Calculations on La3ScO6 (R3) ((0001)-plane biaxial strain: +0.8%) with PET-OMAD-S+D3(BJ) (machine-learned potential) yield an energy relative to the unstrained cell of 1.358 meV/atom and a mean in-plane stress, positive in tension of 1.641 GPa.
With GFN1-xTB (tight binding), we obtain for Ga2PAs (P3m1) ((0001)-plane biaxial strain: +3%) an energy relative to the unstrained cell of 16.10 meV/atom and a mean in-plane stress, positive in tension of 3.559 GPa.
Calculations on CsAgO (I4/mmm) (-2% biaxial strain in the (001) plane) with GGA-PBE yield an energy relative to the unstrained cell of 3.114 meV/atom and a mean in-plane stress, positive in tension of -0.917 GPa.
With GGA-PBEsol, we obtain for LaYAl2O6 (I-42m) (-4.5% strain along [001], no Poisson relaxation) an energy relative to the unstrained cell of 29.35 meV/atom and a uniaxial stress, positive in tension of -21.04 GPa.
With PBE+D3(BJ), we obtain for 1T-SnSSe ((0001)-plane biaxial strain: -1.5%) an energy relative to the unstrained cell of 4.613 meV/atom and a mean in-plane stress, positive in tension of -2.076 GPa.
Calculations on Nb2AsP (Imm2) (under biaxial strain of +2% in the (001) plane, other dimensions fixed) with GGA-PBE yield an energy relative to the unstrained cell of 17.54 meV/atom and a mean in-plane stress, positive in tension of 7.969 GPa.
With rev-vdW-DF2, we obtain for Ge2Bi2Te5 (R3m) (under biaxial strain of +1% in the (0001) plane, other dimensions fixed) an energy relative to the unstrained cell of 1.552 meV/atom and a mean in-plane stress, positive in tension of 0.838 GPa.
With DFT-LDA, we obtain for SrCaHf2O6 (I-42m) ((001)-plane biaxial strain: -3.6%) an energy relative to the unstrained cell of 37.17 meV/atom and a mean in-plane stress, positive in tension of -13.73 GPa.
Calculations on In3GaN3As (Amm2) (+4.5% [001]/[100] shear strain) with TPSS yield an energy relative to the unstrained cell of 5.602 meV/atom and a shear stress of 2.271 GPa.
With PET-OMat-S (machine-learned potential), we obtain for an isolated sheet of Ti2Te3S (isotropic in-plane strain of -3%) an energy relative to the unstrained cell of 14.90 meV/atom and a mean in-plane stress, positive in tension of -2.108 N/m.
Calculations on half-Heusler YPtSb (under biaxial strain of +2% in the (001) plane, other dimensions fixed) with r2SCAN+SOC yield an energy relative to the unstrained cell of 13.99 meV/atom and a mean in-plane stress, positive in tension of 4.438 GPa.
Calculations on Cu2ZnGeTe4 (I-4) (-0.8% biaxial strain in the (001) plane) with DFT-LDA yield an energy relative to the unstrained cell of 0.857 meV/atom and a mean in-plane stress, positive in tension of -0.638 GPa.
Calculations on orthorhombic NiSi (Pnma) (under uniaxial strain of -0.5% in the [010] direction) with GFN1-xTB (tight binding) (remark: doubtful: it relaxed to a cell whose proportions differ from the given one's by over 8%) yield an energy relative to the unstrained cell of -0.007 meV/atom and a uniaxial stress, positive in tension of -0.217 GPa.
With rev-vdW-DF2, we obtain for ε-In2S3 (under biaxial strain of +2% in the (10-10) plane, other dimensions fixed) an energy relative to the unstrained cell of 8.410 meV/atom and a mean in-plane stress, positive in tension of 2.799 GPa.
Calculations on cubic SrTiO3 ((110)-plane biaxial strain: +1%) with GGA-PBE yield an energy relative to the unstrained cell of 2.426 meV/atom and a mean in-plane stress, positive in tension of 3.377 GPa.
Calculations on C15 TaCo2 (Fd-3m) (under uniaxial strain of +3.6% in the [001] direction) with CHGNet 0.3.0 (machine-learned potential) yield an energy relative to the unstrained cell of 5.276 meV/atom and a uniaxial stress, positive in tension of 3.790 GPa.
Calculations on Ge3Si3N8 (Imm2) ((001)-plane biaxial strain: +1%) with PET-OMAD-S (machine-learned potential) yield an energy relative to the unstrained cell of 2.857 meV/atom and a mean in-plane stress, positive in tension of 4.908 GPa.
Calculations on Hf2Mo2CN (Cmmm) ((010)-plane biaxial strain: +2%) with MACE-MPA-0 (machine-learned potential) yield an energy relative to the unstrained cell of 14.10 meV/atom and a mean in-plane stress, positive in tension of 7.722 GPa.
With GFN1-xTB (tight binding), we obtain for InGaN2 (P3m1) (under uniaxial strain of +0.75% in the [1-100] direction) an energy relative to the unstrained cell of 0.287 meV/atom and a uniaxial stress, positive in tension of 0.794 GPa.
With Tersoff (force field), we obtain for Ge3Si2 (R3m) (-0.8% biaxial strain in the (0001) plane) an energy relative to the unstrained cell of 1.721 meV/atom and a mean in-plane stress, positive in tension of -1.618 GPa.
Calculations on CsH2SbO4 (P21) ((001)-plane biaxial strain: -0.75%) with MACE-MPA-0 (machine-learned potential) yield an energy relative to the unstrained cell of 0.280 meV/atom and a mean in-plane stress, positive in tension of -0.323 GPa.
With EAM (force field), we obtain for Ti3TaCo12 (R-3m) (+2.4% biaxial strain in the (0001) plane) an energy relative to the unstrained cell of 13.42 meV/atom and a mean in-plane stress, positive in tension of 6.778 GPa.
With MACE-MPA-0 (machine-learned potential), we obtain for CoPd (R-3m) (under uniaxial strain of -1% in the [0001] direction) an energy relative to the unstrained cell of 1.319 meV/atom and a uniaxial stress, positive in tension of -3.139 GPa.
With MEAM (force field), we obtain for wurtzite AlN (P63mc) (-1.5% uniaxial strain along [11-20]) an energy relative to the unstrained cell of 1.475 meV/atom and a uniaxial stress, positive in tension of -3.131 GPa.
Calculations on In3GaSb4 (Cm) (-1.5% biaxial strain in the (001) plane, other dimensions held) with GGA-PBE yield an energy relative to the unstrained cell of 4.584 meV/atom and a mean in-plane stress, positive in tension of -1.436 GPa.
Calculations on L12 PdAu3 (Pm-3m) (+3% uniaxial strain along [001], other dimensions held) with PET-OMat-S (machine-learned potential) yield an energy relative to the unstrained cell of 7.162 meV/atom and a uniaxial stress, positive in tension of 4.329 GPa.
With GGA-PBEsol, we obtain for Ga3P2Sb (I-4m2) ((110)-plane biaxial strain: -1.5%) an energy relative to the unstrained cell of 3.975 meV/atom and a mean in-plane stress, positive in tension of -1.848 GPa.
Calculations on berndtite (SnS2) (P-3m1) (under uniaxial strain of +0.5% in the [1-100] direction) with r2SCAN+D3(BJ) yield an energy relative to the unstrained cell of 0.210 meV/atom and a uniaxial stress, positive in tension of 0.622 GPa.
With optB88-vdW, we obtain for InSb-I (under uniaxial strain of +2% in the [001] direction) an energy relative to the unstrained cell of 1.554 meV/atom and a uniaxial stress, positive in tension of 0.693 GPa.
With PET-OMat-S (machine-learned potential), we obtain for MnFe2Ni2 (P4/mmm) (under uniaxial strain of -2.25% in the [001] direction) an energy relative to the unstrained cell of 2.439 meV/atom and a uniaxial stress, positive in tension of -2.986 GPa.
With PBEsol+D3(BJ), we obtain for 2H-CuGaO2 ((0001)-plane biaxial strain: -1.5%) an energy relative to the unstrained cell of 5.480 meV/atom and a mean in-plane stress, positive in tension of -4.836 GPa.
Calculations on Pt3Cu2Hg3 (P4mm) (+0.5% biaxial strain in the (001) plane) with PET-MAD-S 1.6 (machine-learned potential) yield an energy relative to the unstrained cell of 0.262 meV/atom and a mean in-plane stress, positive in tension of 0.489 GPa.